Compound, Space group, System, Method, Remark, Result
cadmium tin selenide (CdSnSe2), P-1, "neutral Cd antisite on the Sn site (site 2 of 2), 24-atom supercell", HSE, -, calculated gap between the highest occupied and lowest unoccupied levels 0.000 eV
chromium gallium selenide (CrGaSe3), Cc, "Ti incorporated on the Cr sublattice, substitution level 1/6", HSE, -, calculated gap between the highest occupied and lowest unoccupied levels 1.266 eV; total spin magnetic moment of the cell 16 μ_B; largest local spin magnetic moment μ_spin 3.163 μ_B
wolframite-type MgMoO4, -, "Ti incorporated on the Mo sublattice, substitution level 1/4", HSE, -, calculated gap between the highest occupied and lowest unoccupied levels 2.108 eV; total spin magnetic moment of the cell 2 μ_B; largest local spin magnetic moment μ_spin 0.817 μ_B
Sn5Ge2Si5, P1, "Pb incorporated on the Sn sublattice (site 1 of 5), substitution level 1/10", GGA-PBEsol, -, calculated gap between the highest occupied and lowest unoccupied levels 0.000 eV
lead oxide (Pb3O4), Pbam, "Ta incorporated on the Pb sublattice (site 1 of 2), substitution level 1/12", r2SCAN+rVV10, -, calculated gap between the highest occupied and lowest unoccupied levels 0.000 eV
lanthanum yttrium sulfide (La5Y3S8), R-3m, -, GGA-PBEsol, -, calculated gap between the highest occupied and lowest unoccupied levels 0.000 eV
gold cobalt oxide (AuCoO2), P63/mmc, "Zn incorporated on the Co sublattice, substitution level 1/8", RS-DDH, -, calculated gap between the highest occupied and lowest unoccupied levels 0.000 eV
scandium aluminum nitride (Sc6AlN7), I4/mmm, "Zr incorporated on the Sc sublattice (site 1 of 3), 8.33% Zr doping", WC, -, calculated gap between the highest occupied and lowest unoccupied levels 0.000 eV
SC16 GaAs, Pa-3, "C incorporated on the As sublattice, 6.25% C doping", HSE, -, calculated gap between the highest occupied and lowest unoccupied levels 0.000 eV
indium gallium aluminum arsenide (In3Ga2AlAs6), Pm, "Bi incorporated on the As sublattice (site 4 of 6), substitution level 1/24", DFT-LDA, "doubtful: the k-points may have missed a band edge, or a crossing of bands", calculated gap between the highest occupied and lowest unoccupied levels 0.030 eV
InGa3As2Sb2, Cmm2, "Ge incorporated on the As sublattice, 25% Ge doping", GGA-PBEsol, -, calculated gap between the highest occupied and lowest unoccupied levels 0.000 eV
SnGe4SSe4, R3m, "Al incorporated on the Sn sublattice, substitution level 1/4", HSE, -, calculated gap between the highest occupied and lowest unoccupied levels 0.000 eV
silver indium sulfide (AgInS2), R3m, "Sn incorporated on the In sublattice, 25% Sn doping", HSE, -, calculated gap between the highest occupied and lowest unoccupied levels 0.000 eV
In2Ga2AsSb3, Pm, -, rev-vdW-DF2, -, calculated gap between the highest occupied and lowest unoccupied levels 0.000 eV
In5GaAlP7, R3m, "neutral Al-on-P antisite (site 3 of 7), 42-atom cell", HSE, -, calculated gap between the highest occupied and lowest unoccupied levels 0.000 eV
lanthanum bismuth telluride (LaBiTe), P4/nmm, "Se incorporated on the Te sublattice, substitution level 1/8", GGA-PBEsol, -, calculated gap between the highest occupied and lowest unoccupied levels 0.000 eV
hafnium molybdenum antimonide (HfMoSb4), Cm, "Sn incorporated on the Sb sublattice (next to 3 Hf and 2 Mo), substitution level 1/32", HSE, -, calculated gap between the highest occupied and lowest unoccupied levels 0.000 eV
MgAg2GeS4, Pmn21, "Pb incorporated on the Ag sublattice, 6.25% Pb doping", HSE, -, calculated gap between the highest occupied and lowest unoccupied levels 0.000 eV
Ba3SeF3, R-3, -, CAM-B3LYP, -, calculated gap between the highest occupied and lowest unoccupied levels 3.397 eV
Hf2SSe3, P3m1, "Ta incorporated on the Hf sublattice (next to 3 S and 3 Se), substitution level 1/8", B3LYP, -, calculated gap between the highest occupied and lowest unoccupied levels 0.000 eV
indium gallium aluminum phosphide (In4Ga3AlP8), Cm, "neutral P vacancy (next to 1 Al and 3 In), 32-atom supercell", HSE, -, calculated gap between the highest occupied and lowest unoccupied levels 0.000 eV
Tl2Po, P3, "Sb incorporated on the Po sublattice (site 1 of 3), 11.1% Sb doping", rVV10, "doubtful: the moment doesn't fit the electron count, so bands are partly filled on this k-mesh", calculated gap between the highest occupied and lowest unoccupied levels 0.000 eV
copper mercury tin telluride (Cu2HgSnTe4), I-42m, "P incorporated on the Hg sublattice, substitution level 1/4", HSE, -, calculated gap between the highest occupied and lowest unoccupied levels 0.000 eV
Ca2NiTe4O10Cl2, P-1, "neutral Cl interstitial, 38-atom cell", HSE, -, calculated gap between the highest occupied and lowest unoccupied levels 1.629 eV; total spin magnetic moment of the cell 3 μ_B; largest local spin magnetic moment μ_spin 1.698 μ_B